Compound	Case	Method	⁶⁹Ga quadrupolar coupling constant CQ [MHz]	Site spin magnetisation (Voronoi-cell integration) [electrons]
GaN	Zn_Ga-Zn_Ga associate, charge -1, spin 1/2, about Cs symmetry, nucleus: Ga with 4 N at 1.92 to 1.96 Å, 3.69 Å from the atom with the most spin, mean of 2 alike	r²SCAN on HSE06 geometries	-8.71	-0.002